First-principles data

r²SCAN predicts that Fe5Co2Al7 (C2/m) has a largest site-resolved magnetic moment of 2.55 Bohr magnetons, a saturation magnetisation μ_0M_s of 0.60 T and an abs(P(EF)) of 16 %.
r²SCAN predicts that CaFeCuAs2 (P3m1) has a magnetic moment per atom of 0.00 μB/atom.
r2SCAN+rVV10 predicts that La3GaP4 (P21/m) has a computed smallest direct band-gap energy Eg,dir of 0.26 eV.
r2SCAN+U predicts that LaCu3FeTc3O12 (R-3) has a ρ_calc of 6.75 g/cm3 and an energy relative to the most stable decomposition products of -10 meV/atom.